First-principles data

According to optB88-vdW//rev-vdW-DF2, an adlayer of PF3 on Rh(100) (1.16 nm² cell) has an integral adsorption energy per adsorbate at 6.0 nm⁻² (negative if bound) of -1.48 eV and an integral adsorption energy per adsorbate at 6.9 nm⁻² (negative if bound) of -1.18 eV. According to RPBE//rev-vdW-DF2, a CH$_{3}$ adlayer on Al-terminated D0₂₃ ZrAl$_{3}$(110) (slab area 1.47 × 10⁻¹⁴ cm² per cell) (remark: not checked against measurements) has an integral adsorption energy per adsorbate at 0.7 nm⁻² (negative if bound) of -1.84 eV, an integral adsorption energy per adsorbate at 2.7 nm⁻² (negative if bound) of -1.82 eV, an integral adsorption energy per adsorbate at 4.1 nm⁻² (negative if bound) of -1.75 eV, an integral adsorption energy per adsorbate at 8.2 nm⁻² (negative if bound) of -1.45 eV and an integral adsorption energy per adsorbate at 9.5 nm⁻² (negative if bound) of -1.32 eV. At the RPBE//rev-vdW-DF2 level, Al-terminated NiAl(100) with an adlayer of CO (slab area 1.0 × 10⁻¹⁴ cm² per cell) (remark: not checked against measurements; lies above a mixture of thinner and denser layers in rev-vdW-DF2) shows an integral adsorption energy per adsorbate at 6.0 nm⁻² (negative if bound) of -0.55 eV and an integral adsorption energy per adsorbate at 8.0 nm⁻² (negative if bound) of -0.36 eV. At the RPBE//rev-vdW-DF2 level, an adlayer of cod on Al/Cu-terminated θ-CuAl2(101) (1.88 nm² cell, cod: 1,5-cyclooctadiene) (remark: not checked against measurements; the surface itself rearranges; a forced packing, past saturation) shows an integral adsorption energy per adsorbate at 3.7 nm⁻² (negative if bound) of 1.54 eV. According to RPBE//rev-vdW-DF2, adsorbed NO on the Si/Ti-terminated (0001) surface of Ti$_{5}$Si$_{3}$ (slab area 1.44 × 10⁻¹⁴ cm² per cell) (remark: not checked against measurements; the program warned about an electronic state) has an integral adsorption energy per adsorbate at 0.7 nm⁻² (negative if bound) of -3.68 eV, an integral adsorption energy per adsorbate at 1.4 nm⁻² (negative if bound) of -3.69 eV, an integral adsorption energy per adsorbate at 4.2 nm⁻² (negative if bound) of -2.70 eV, an integral adsorption energy per adsorbate at 5.6 nm⁻² (negative if bound) of -2.42 eV and an integral adsorption energy per adsorbate at 6.9 nm⁻² (negative if bound) of -2.19 eV.